First-principles data

crystal & symmetry & case & functional & distance from the O atom to its nearest neighbour, S (charge 0) [Å] \\
\hline
tungstenite (WS$_2$) & P6$_3$/mmc & O$_{\mathrm{i}}$ defect & r2SCAN+rVV10 & 1.48 \\